Computed values

Q: What does LDA give for LaZrBr₂ [R3m, rhombohedral] (+1% biaxial strain parallel to (0001), zero out-of-plane strain)?
A: The average Fermi velocity is 1.048 10⁵ m/s, the energy difference ΔE with respect to the unstrained lattice is 1.694 meV per atom and the mean biaxial stress (tension positive) is 0.862 GPa.

Task: estimate the GGA-PBEsol result for Ta₃VC₄ [C2/m, monoclinic] (using the Ta₃NbC₄ cell parameters).
Answer: net magnetic moment μ 0.00 Bohr magnetons per atom

Q: What does GGA-PBE give for KLaTi₂O₆ [P4/mmm, tetragonal] ((001) plane strained biaxially by -1.6%) (remark: doubtful)?
A: The hole effective mass (harmonic mean over directions) is 1.181 m_e.

Task: estimate the HSE result for PbSnCl₄ [R3̄m, rhombohedral].
Answer: calculated E_g (direct) 3.700 eV

Q: What does HSEsol give for AuScSeTe [P3m1] (at 2 GPa)?
A: The calculated band gap is 0.63 eV.

Task: estimate the GGA-PBEsol result for CoRhPt₂Cu₂ [Pmm2, orthorhombic].
Answer: calculated band gap 0.00 eV

Task: estimate the LDA result for CuRhP [P6̄2m, hexagonal].
Answer: average DOS within approximately ±0.2 eV of the Fermi level 0.698 states/eV per atom

Q: What does GFN1-xTB (tight binding) give for Pb₂Si₆C₇Ge [P3m1, trigonal]?
A: The volume per atom is 14.3 Å³ per atom.

Task: estimate the GFN1-xTB (tight binding) result for ordered Si₀.₅Ge₀.₅ [P6₃/mmc, hexagonal].
Answer: average DOS within approximately ±0.2 eV of the Fermi level 0.468 states/eV per atom, average Fermi velocity 6.437 10⁵ m/s and ΔE (vs. I4̄m2 phase) -55.82 meV per atom

Task: estimate the MACE-MPA-0 (machine-learned potential) result for CdIn₂Se₂Te₂ [Ama2, orthorhombic].
Answer: volume per atom 34.1 Å³ per atom

Q: What does GGA-PBEsol give for TaVO₅ [I4mm, tetragonal]?
A: The heat of formation is -2.43 eV atom⁻¹.

Task: estimate the PBE0@PBE result for a sheet of SnPt2S2Te3Se (+2.4% uniaxial strain along a shortest lattice vector, other dimensions held).
Answer: calculated band gap 2.39 eV